{"formula": "tetragonal Pd9Sb2Te", "sg": "P4/mmm", "xc": "r2SCAN meta-GGA", "field gradient Vzz (Sb) [×10²¹ V/m²]": -2.48, "field gradient's asymmetry (Sb)": 0.00, "quadrupole coupling size (Sb) [MHz]": 32.5, "highest NQR line (Sb) [MHz]": 9.75, "field gradient Vzz (Te) [×10²¹ V/m²]": -3.80, "field gradient's asymmetry (Te)": 0.00}
{"formula": "SrNiPdGa2", "sg": "I-4m2", "xc": "r2SCAN meta-GGA", "electrons per atom (filled shells, Ni 3d)": 8.9, "band centre from the Fermi level (filled shells, Ni 3d) [eV]": -1.65, "electrons per atom (filled shells, Pd 4d)": 9.3, "band centre from the Fermi level (filled shells, Pd 4d) [eV]": -3.56, "electrons per atom (filled shells, Ga 4s)": 1.4, "band centre from the Fermi level (filled shells, Ga 4s) [eV]": -6.47}